First-principles data

## Zr4Ir4FeCoNi2Al4 [I-42m]
PBEsol+DMFT results
largest screened d-shell local moment in the paramagnetic phase: 0.805 Bohr magnetons
largest instantaneous d-shell moment m_inst: 1.778 Bohr magnetons
quasiparticle mass renormalization: 1.757

## PdPt₂Al [P4/mmm]
PBEsol+DMFT results
largest screened d-shell local moment in the paramagnetic phase: 0.056 Bohr magnetons
largest instantaneous d-shell moment m_inst: 0.788 Bohr magnetons
quasiparticle mass renormalization: 1.030

## CaCuO₂ [P2₁/m], at 6 GPa
PBEsol+DMFT results
largest screened d-shell local moment in the paramagnetic phase: 0.845 Bohr magnetons
largest instantaneous d-shell moment m_inst: 0.935 Bohr magnetons

## TiTaCr₂C₄ [R-3m]
PBEsol+DMFT results
largest screened d-shell local moment in the paramagnetic phase: 0.721 Bohr magnetons
largest instantaneous d-shell moment m_inst: 2.014 Bohr magnetons
quasiparticle mass renormalization: 1.668

## Ba₂Nb₅O₉ [P4/mmm], +0.75% equibiaxial strain in (100)
PBEsol+DMFT results
largest screened d-shell local moment in the paramagnetic phase: 0.147 Bohr magnetons
largest instantaneous d-shell moment m_inst: 1.554 Bohr magnetons
quasiparticle mass renormalization: 1.162

## B19 TiAu martensite, at 7.5 GPa
PBEsol+DMFT results
largest screened d-shell local moment in the paramagnetic phase: 0.440 Bohr magnetons
largest instantaneous d-shell moment m_inst: 1.713 Bohr magnetons
quasiparticle mass renormalization: 1.461

## NbSTe [F-43m], keeping the PtSTe lattice
PBEsol+DMFT results
largest screened d-shell local moment in the paramagnetic phase: 0.131 Bohr magnetons
largest instantaneous d-shell moment m_inst: 1.713 Bohr magnetons
quasiparticle mass renormalization: 1.048

## Ba₂CoCuN₂ [Pmmm], keeping the Ca₂CoCuN₂ lattice
PBEsol+DMFT results
largest screened d-shell local moment in the paramagnetic phase: 1.601 Bohr magnetons
largest instantaneous d-shell moment m_inst: 1.888 Bohr magnetons

## FePt4Ni4 [I4/mmm], -2.4% uniaxial strain along [100], other dimensions held
PBEsol+DMFT results
largest screened d-shell local moment in the paramagnetic phase: 2.684 Bohr magnetons
largest instantaneous d-shell moment m_inst: 2.882 Bohr magnetons

## VO [P4/nmm]
PBEsol+DMFT results
largest screened d-shell local moment in the paramagnetic phase: 0.552 Bohr magnetons
largest instantaneous d-shell moment m_inst: 1.810 Bohr magnetons
quasiparticle mass renormalization: 1.875

## TiCo [Pm-3m], +2% equibiaxial strain in (110)
PBEsol+DMFT results
largest screened d-shell local moment in the paramagnetic phase: 0.430 Bohr magnetons
largest instantaneous d-shell moment m_inst: 1.625 Bohr magnetons
quasiparticle mass renormalization: 1.611

## WFe₃Ni₄ [I4/mmm]
PBEsol+DMFT results
largest screened d-shell local moment in the paramagnetic phase: 2.088 Bohr magnetons
largest instantaneous d-shell moment m_inst: 2.506 Bohr magnetons

## NiGeF₄ [C2/c], at 3 GPa
PBEsol+DMFT results
largest screened d-shell local moment in the paramagnetic phase: 1.932 Bohr magnetons
largest instantaneous d-shell moment m_inst: 1.949 Bohr magnetons

## In₄CuO₇ [C2/m], at 4 GPa
PBEsol+DMFT results
largest screened d-shell local moment in the paramagnetic phase: 0.260 Bohr magnetons
largest instantaneous d-shell moment m_inst: 0.828 Bohr magnetons
quasiparticle mass renormalization: 2.064

## CdCr₂SnO₆ [R3]
PBEsol+DMFT results
largest screened d-shell local moment in the paramagnetic phase: 2.924 Bohr magnetons
largest instantaneous d-shell moment m_inst: 3.058 Bohr magnetons

## Zr2Cr2AlC3 [P63/mmc], on the lattice of Ti2Cr2AlC3
PBEsol+DMFT results
largest screened d-shell local moment in the paramagnetic phase: 0.421 Bohr magnetons
largest instantaneous d-shell moment m_inst: 1.917 Bohr magnetons
quasiparticle mass renormalization: 1.347

## MoN [Pnma], -2.4% uniaxial strain parallel to [001]
PBEsol+DMFT results
largest screened d-shell local moment in the paramagnetic phase: 0.080 Bohr magnetons
largest instantaneous d-shell moment m_inst: 1.653 Bohr magnetons
quasiparticle mass renormalization: 1.120

## FeRuPt4Ni4 [P4mm]
PBEsol+DMFT results
largest screened d-shell local moment in the paramagnetic phase: 2.504 Bohr magnetons
largest instantaneous d-shell moment m_inst: 2.743 Bohr magnetons

## FeTeMoO₆ [P2₁2₁2]
PBEsol+DMFT results
remark: not the ground state
largest screened d-shell local moment in the paramagnetic phase: 3.848 Bohr magnetons
largest instantaneous d-shell moment m_inst: 3.870 Bohr magnetons

## Co₂VSi₂ [I4/mmm]
PBEsol+DMFT results
largest screened d-shell local moment in the paramagnetic phase: 0.744 Bohr magnetons
largest instantaneous d-shell moment m_inst: 2.085 Bohr magnetons
quasiparticle mass renormalization: 1.620

## hexagonal FeGe [P6/mmm]
PBEsol+DMFT results
largest screened d-shell local moment in the paramagnetic phase: 1.026 Bohr magnetons
largest instantaneous d-shell moment m_inst: 1.919 Bohr magnetons
quasiparticle mass renormalization: 2.566

## Hf₂Ir₂Co₂InGa [P-4m2]
PBEsol+DMFT results
largest screened d-shell local moment in the paramagnetic phase: 0.787 Bohr magnetons
largest instantaneous d-shell moment m_inst: 1.546 Bohr magnetons
quasiparticle mass renormalization: 2.450

## Sc₇Ni₂Te₂ [Imm2], +1.5% uniaxial strain parallel to [100]
PBEsol+DMFT results
largest screened d-shell local moment in the paramagnetic phase: 0.031 Bohr magnetons
largest instantaneous d-shell moment m_inst: 1.035 Bohr magnetons
quasiparticle mass renormalization: 1.024

## TiNi [R-3m]
PBEsol+DMFT results
largest screened d-shell local moment in the paramagnetic phase: 0.165 Bohr magnetons
largest instantaneous d-shell moment m_inst: 1.631 Bohr magnetons
quasiparticle mass renormalization: 1.273

## CrRh₄NiZn₂ [P4/mmm]
PBEsol+DMFT results
largest screened d-shell local moment in the paramagnetic phase: 1.975 Bohr magnetons
largest instantaneous d-shell moment m_inst: 2.699 Bohr magnetons

## Ag3Mn3VS8 [R-3m], +1.5% biaxial strain in the (0001) plane
PBEsol+DMFT results
largest screened d-shell local moment in the paramagnetic phase: 3.605 Bohr magnetons
largest instantaneous d-shell moment m_inst: 3.780 Bohr magnetons

## MgCo₂O₃ [C2/m]
PBEsol+DMFT results
largest screened d-shell local moment in the paramagnetic phase: 2.873 Bohr magnetons
largest instantaneous d-shell moment m_inst: 2.895 Bohr magnetons

## LaScPd₂InGa [Cm]
PBEsol+DMFT results
largest screened d-shell local moment in the paramagnetic phase: 0.010 Bohr magnetons
largest instantaneous d-shell moment m_inst: 0.765 Bohr magnetons
quasiparticle mass renormalization: 1.005

## HfNbO4 [C2/m], on the lattice of HfVO4
PBEsol+DMFT results
largest screened d-shell local moment in the paramagnetic phase: 0.074 Bohr magnetons
largest instantaneous d-shell moment m_inst: 1.433 Bohr magnetons
quasiparticle mass renormalization: 1.109

## Ni₄Au₂Ag₃ [C2/m], keeping the Pd₄Au₂Ag₃ lattice
PBEsol+DMFT results
largest screened d-shell local moment in the paramagnetic phase: 0.644 Bohr magnetons
largest instantaneous d-shell moment m_inst: 1.027 Bohr magnetons
quasiparticle mass renormalization: 4.380

## GdRhGa [C2/m]
PBEsol+DMFT results
largest screened d-shell local moment in the paramagnetic phase: 0.030 Bohr magnetons
largest instantaneous d-shell moment m_inst: 1.182 Bohr magnetons
quasiparticle mass renormalization: 1.033

## Co₂Pt₂Ni₃ [R3m]
PBEsol+DMFT results
largest screened d-shell local moment in the paramagnetic phase: 1.424 Bohr magnetons
largest instantaneous d-shell moment m_inst: 1.833 Bohr magnetons
quasiparticle mass renormalization: 3.077